Sr4Ag in I4/m / r2SCAN meta-GGA / degree of spin polarization of the current -4 %
Sr7Ca in P-6m2 / r2SCAN meta-GGA / degree of spin polarization of the current 85 %